Computed values

According to r²SCAN+rVV10, melt-quenched amorphous Zr0.41Hf0.32Ba0.27O0.742N0.658 (remark: a learned potential made the glass) has a mass density of 6.592 g/cm^3, an E of 91.9 GPa, an avg. CN of cations of 5.71, an avg. bond length of 2.334 Å and a ΔE_form of -2.58 eV per atom.
At the a learned potential level, melt-quenched amorphous Ge18As31Te41.8Se9.2 shows a mass density of 5.020 g/cm^3, an atom density of 31.19 atoms/nm³ and an average coordination of 2.729.
According to r²SCAN+rVV10, amorphous B65Al35 oxide (remark: a learned potential made the glass) has a mass density of 2.225 g/cm^3, an E of 56.6 GPa, an avg. CN of cations of 3.53, an avg. bond length of 1.560 Å and a ΔE_form of -2.73 eV per atom.
According to r²SCAN+rVV10, melt-quenched amorphous Zr0.69Hf0.31O1.505N0.33 (remark: a learned potential made the glass) has a mass density of 6.863 g/cm^3, an E of 157 GPa, an avg. CN of cations of 6.35, an avg. bond length of 2.141 Å and a ΔE_form of -3.29 eV per atom.
At the r²SCAN+rVV10 level, melt-quenched amorphous Ge22Sb23Te42S13 (remark: a learned potential made the glass) shows a mass density of 5.348 g/cm^3, an E of 24.6 GPa, a mean coordination number ⟨r⟩ of 2.78, an avg. bond length of 2.727 Å and a ΔE_form of -0.0194 eV per atom.
According to r²SCAN+rVV10, amorphous Al54Hf32Zr14 oxide (remark: a learned potential made the glass) has a mass density of 5.875 g/cm^3, an E of 148 GPa, an avg. CN of cations of 5.42, an avg. bond length of 1.977 Å and a ΔE_form of -3.45 eV per atom.
At the r²SCAN+rVV10 level, melt-quenched amorphous Ge20As49S31 (remark: a learned potential made the glass) shows a mass density of 3.984 g/cm^3, an E of 25.2 GPa, a mean coordination number ⟨r⟩ of 2.88, an avg. bond length of 2.391 Å and a ΔE_form of -0.0357 eV per atom.
At the r²SCAN+rVV10 level, amorphous Ge47Te37Se16 (remark: a learned potential made the glass) shows a mass density of 5.249 g/cm^3, an E of 26.6 GPa, a mean coordination number ⟨r⟩ of 2.96, an avg. bond length of 2.649 Å and a ΔE_form of 0.00750 eV per atom.
According to a learned potential, melt-quenched amorphous As39Sb6Te22Se33 has a mass density of 4.814 g/cm^3, an atom density of 31.98 atoms/nm³ and an average coordination of 2.493.
According to r²SCAN+rVV10, amorphous Ge78Ta22 oxide (remark: a learned potential made the glass) has a mass density of 4.304 g/cm^3, an E of 53.0 GPa, an avg. CN of cations of 4.34, an avg. bond length of 1.801 Å and a ΔE_form of -2.02 eV per atom.
According to r²SCAN+rVV10, amorphous Ge36Sb27Te37 (remark: a learned potential made the glass) has a mass density of 5.668 g/cm^3, an E of 31.2 GPa, a mean coordination number ⟨r⟩ of 3.12, an avg. bond length of 2.728 Å and a ΔE_form of 0.0871 eV per atom.
According to r2SCAN, a-Fe62Mo12B26 (remark: a learned potential made the glass) has a mass density of 7.618 g/cm^3, a mean coordination number ⟨r⟩ of 11.9, an avg. bond length of 2.476 Å and a ΔE_form of 0.0396 eV per atom.